Computed values

Er3TlS (space group Pnma), (103) surface | r2SCAN | γ_surf 1.10 J m⁻²
K3AlO3 (space group C2/m), (22-1) surface | r2SCAN | γ_surf 0.50 J m⁻²
Hf2Sn (space group Pnma), (012) surface | r2SCAN | γ_surf 1.65 J m⁻²
GdFeO3-type BiMnO3, (100) surface | r2SCAN+rVV10 | γ_surf 0.95 J m⁻²
Al5Sb3Te3 (space group Pmm2), (010) surface | r2SCAN+rVV10 | γ_surf 0.71 J m⁻²
Cd2Ta2O7 (space group Fd-3m), (331) surface | r2SCAN | γ_surf 1.43 J m⁻²
LiSrCd4 (space group P6/mmm), (20-23) surface | r2SCAN | γ_surf 0.65 J m⁻²
Na2FeAlSi4O12 (space group C2), (11-1) surface | r2SCAN+U | γ_surf 1.26 J m⁻²
La2WO6 (space group Pmn21), (011) surface | r2SCAN (remark: perhaps lowered by a distortion) | γ_surf 0.85 J m⁻²
SrCaSi (space group Pnma), (001) surface | r2SCAN+rVV10 | γ_surf 0.80 J m⁻²
Cu2HfGa (space group Fm-3m), (331) surface | r2SCAN | γ_surf 1.68 J m⁻²
Nb3Mo13 (space group R-3m), (11-23) surface | r2SCAN | γ_surf 3.27 J m⁻²
PrAg2In (space group Fm-3m), (100) surface | r2SCAN | γ_surf 1.12 J m⁻²
Y4Sb3Te (space group Pmmm), (010) surface | PBEsol | γ_surf 0.61 J m⁻²
Sc2Co3Cu (space group R-3m), (01-12) surface | r2SCAN | γ_surf 2.09 J m⁻²
clinopyroxene MgGeO3 (space group C2/c), (010) surface | r2SCAN | γ_surf 1.04 J m⁻²